Computed values

r²SCAN+U run on hexagonal Mg2Ti3O8 (magnesium titanium oxide) (P6_3mc), (0001) facet (remark: may be polar) finished: surface energy = 1.16 J/m²
QSGW with the vertex run on RuSbS (P21/c) finished: band gap by QSGW with the vertex = 1.30 eV, least direct gap by QSGW with the vertex = 1.42 eV
r²SCAN+rVV10 run on rhombohedral lead metagermanate(0001) slab (R-3) finished: ionization potential = 5.18 eV
r²SCAN, from the Fermi surface run on Au3In (Pmmn) finished: mean plasma frequency = 8.12 eV
G₀W₀@r²SCAN (with r²SCAN's spin-orbit coupling added) run on SiSeS (C2/m) finished: computed least direct gap by G0W0 with spin-orbit coupling = 4.52 eV, computed excess of the least direct gap over the band gap by G0W0 with spin-orbit coupling = 0.40 eV
r²SCAN run on cubic Pd-Al compound PdAl2 (Fm-3m) finished: phonon-limited resistivity at 300 K along the best direction in r2SCAN, with any correction for spin-orbit coupling = 6.37 μΩ cm
r²SCAN run on rhombohedral CaTaN2 (calcium tantalum nitride) (R-3m) finished: logarithmic mean energy of the phonons that couple in r2SCAN = 18.0 meV, London penetration depth without defects in r2SCAN = 55 nm, coherence length without defects in r2SCAN = 22 nm, spread of the superconducting gap over the Fermi surface in r2SCAN = 26 %, product of λ and the phonons' mean square energy in r2SCAN = 1296 meV²
r²SCAN, harmonic run on rhombohedral Sr6CdHf(BO3)6 (R-3), element: Sr finished: root-mean-square displacement of Sr along one axis at 298 K by r2SCAN = 0.091 Å